{"formula": "Ag₃OI", "sg": "Pm-3m", "xc": "DFT-r2SCAN", "remark": "doubtful: it includes the strain energy of another functional's geometry", "heat of formation [eV per atom]": -0.2}
{"formula": "AuCd-type MoPt", "xc": "DFT-PBE", "heat of formation [eV per atom]": -0.3}
{"formula": "ordered Rb₀.₇₅K₀.₂₅H", "sg": "Pm-3m", "xc": "DFT-PBEsol", "heat of formation [eV per atom]": -0.2}
{"formula": "SnCdZnTe₃", "sg": "P3m1", "xc": "DFT-PBEsol", "heat of formation [eV per atom]": -0.2}
{"formula": "Ba₄S₃O", "sg": "Pm-3m", "xc": "DFT-PBEsol", "heat of formation [eV per atom]": -2.1}
{"formula": "ordered Zr₀.₅Hf₀.₅C", "sg": "P-6m2", "xc": "r2SCAN+rVV10", "remark": "doubtful: it includes the strain energy of another functional's geometry", "heat of formation [eV per atom]": -0.8}
{"formula": "K2HgO2", "sg": "I4/mmm", "xc": "DFT (LDA)", "heat of formation [eV per atom]": -1.3}
{"formula": "Ta3TiC2", "sg": "P3m1", "xc": "PET-OMat-S (machine-learned potential)", "heat of formation [eV per atom]": -0.6}